First-principles data

PBEsol run on Cs2PtC2 [P-3m1] finished: bulk modulus = 38 GPa
PBEsol run on CaC2 [I4/mmm], at p = 15 GPa finished: lowest optical-branch frequency at the BZ center (negative for an imaginary mode) = 338.7 cm^-1